{"formula": "HfPt2Se5Te", "sg": "Cm", "xc": "r2SCAN+D3(BJ)", "mean distance from Se to its 3 nearest neighbours [Å]": 2.560}
{"formula": "1T-HfS2", "sg": "P-3m1", "case": "sheet, 2 layers", "xc": "PBE0@PBE", "calculated smallest direct gap [eV]": 3.744}